Formula, Symmetry, System, Method, Remark, Formation energy [eV]
Zr₄HfC₅, I4/mmm, "neutral point defect Cᵢ, supercell size: 50 atoms, reference: pure elements", r2SCAN, doubtful, 3.62
AlCuPdY₃Mg₃, P3, "neutral point defect Mgᵢ, supercell size: 27 atoms, reference: pure elements", r2SCAN+D3(BJ)-ATM, doubtful: it includes the strain energy of another functional's geometry, 1.34
W₂TaTi, P4mm, "neutral point defect W_Ti, supercell size: 32 atoms, reference: pure elements", PET-OMat-S (machine-learned potential), -, -0.46
Cd₅S₂Se₂Te, P1, "neutral point defect Te_Se (site 2 of 2), supercell size: 30 atoms, reference: pure elements", optB88-vdW, doubtful: it includes the strain energy of another functional's geometry, 0.62
GaPdBa, P6₃/mmc, "neutral point defect V_Ba, supercell size: 24 atoms, reference: pure elements", PBEsol, -, 2.88
double perovskite IrLa₂NaO₆, -, "neutral point defect V_O (site 3 of 3), supercell size: 40 atoms, reference: pure elements", PBEsol, -, 3.75
Sn2Pt2S5Se3, Pm, "neutral Se vacancy (site 2 of 3), 24-atom cell, from the pure elements", r2SCAN+D3(BJ), -, 2.27
TiHf₃S₅Se₃, -, "neutral point defect V_Hf (site 2 of 3) in a sheet, supercell size: 36 atoms, reference: pure elements", HSE06, doubtful: it includes the strain energy of another functional's geometry, 7.84
Ga₂NiRuLa, P4/nmm, "neutral point defect V_Ga (4-fold site), supercell size: 30 atoms, reference: pure elements", r2SCAN, doubtful: the cell's symmetry or starting geometry may have kept it from a lower structure, 2.19
Al₉YCa₂, R3̄m, "neutral point defect V_Al (site 3 of 3), supercell size: 48 atoms, reference: pure elements", PET-OMat-S (machine-learned potential), -, 0.87
Zn₄Mg₆Ba, P6̄m2, "neutral point defect V_Zn (9-fold site), supercell size: 33 atoms, reference: pure elements", r2SCAN+SOC, doubtful: it includes the strain energy of another functional's geometry, 1.03
Sc₈C₃Se₃O, R3̄m, "neutral point defect Nᵢ, supercell size: 30 atoms, reference: pure elements", r2SCAN, -, -3.51